Simulation summary

Q: What does hybrid DFT (HSE06) give for a V_Si× center (next to 1 Nb, 4 Si, 5 Ti and 2 Zr) in monoclinic NbSi₈Ti₆Zr [P2/m] (calculated in a cell of 32 atoms)?
A: The density of states within about 0.4 eV of the Fermi level is 0.472 states/eV per atom.

Q: What does hybrid DFT (HSE06) give for an ultrathin sheet of CoMn₂O₆?
A: The electron affinity is 6.68 eV.

Q: What does DFT (r2SCAN) give for a Sr_Rb× center in tetragonal As₂CdRb₂Sr [P-4m2] (vs. pure elements, 24 atoms/cell)?
A: The formation energy is 0.01 eV.

Q: What does PBEsol+D3(BJ) give for triclinic BGaIn₂NP₃ [P1] (remark: doubtful: it includes the strain energy of another functional's geometry)?
A: The formation energy is -0.16 eV/atom.

Task: estimate the PET-MAD-S 1.6 (machine-learned potential) result for a Zn_Pt× center (site 3 of 4) in tetragonal Pt₉Sn₂Zn [P4/mmm] (vs. pure elements, 24 atoms/cell).
Answer: formation energy 0.14 eV

Task: estimate the DFT (PBEsol) result for BaSrGeO4 [P21/m].
Answer: formation energy -2.53 eV/atom

Q: What does SCAN+rVV10 give for triclinic In₄MgMnS₃Se₅ [P1] (remark: doubtful: it includes the strain energy of another functional's geometry)?
A: The energy of mixing from MgMnIn4S8 and MgMnIn4Se8 in the R3m structure is 12.94 meV/atom.

Task: estimate the r2SCAN+rVV10 result for a Zn_C center in cubic BC₄CuN₄ [P-43m] (1 of 16 replaced).
Answer: net spin moment of the cell 2 μB and largest spin moment on one atom 1.084 μB